| Formula | Space group | Case | Method | Remark | Result |
|---|---|---|---|---|---|
| monoclinic ZrO$_{2}$ | P2$_{1}$/c | Ga$_\text{Zr}$–La$_\text{Zr}$ complex, charge -2, atom: O with 1 Ga at 1.89 Å, 1 Zr at 2.06 Å and 1 La at 2.30 Å, 1.9 Å from the defect | HSE06 ΔSCF on r²SCAN geometries | such values missed their lab check | O 1s core-level shift relative to the same site in the perfect crystal -0.82 eV; O 1s core-level shift with respect to the site-averaged pristine bulk value -1.07 eV |
| AlN | P63mc | recoiling Al atom, wurtzite structure, bonded to 4 N, 192-atom cell at 0 K, kicked along [-0.73 1 -0.27 -0.28], 43° from pointing at a bonded neighbour, on a line that passes 1.0 Å from the N atom 3.5 Å ahead | r²SCAN molecular dynamics | - | maximum displacement of the primary knock-on atom after a recoil of 11.9 eV 1.58 Å; maximum displacement of the primary knock-on atom after a recoil of 14.3 eV 1.76 Å; maximum displacement of the primary knock-on atom after a recoil of 17.2 eV 1.91 Å; maximum displacement of the primary knock-on atom after a recoil of 20.6 eV 2.05 Å; maximum displacement of the primary knock-on atom after a recoil of 24.8 eV 2.19 Å; maximum displacement of the primary knock-on atom after a recoil of 29.7 eV 2.41 Å |
| gaseous InCl(OEt) | - | name: chloro(ethoxo)indium | G0W0@ωB97X-D3(BJ)//ωB97X-D3(BJ) | not checked against measurements | binding energy of occupied level 1, counted from the highest, with levels of like energy grouped 8.7 eV; binding energy of occupied level 2, counted from the highest, with levels of like energy grouped 10.2 eV; binding energy of occupied level 3, counted from the highest, with levels of like energy grouped 10.3 eV; binding energy of occupied level 4, counted from the highest, with levels of like energy grouped 11.2 eV; binding energy of occupied level 5, counted from the highest, with levels of like energy grouped 11.3 eV; binding energy of occupied level 6, counted from the highest, with levels of like energy grouped 11.3 eV |
| amorphous In-Ga-Zn oxide (In:Ga:Zn = 2:3:1) | - | O atom (bonded to 4 In at 2.10 to 2.24 Å), defect-free, quenched sample 5 | HSE06 on r²SCAN geometries | such values missed their lab check; a learned potential made the glass | oxygen-17 quadrupolar coupling C_Q -1.47 MHz |